Simulation summary

Mg₂SeS (space group R-3m, rhombohedral), sulfur-site fluorine by HSE06 (remark: further charges may be stable) => transition level (+1/−1) above E_v 2.81 eV, transition level (+1/−1) below E_c 0.09 eV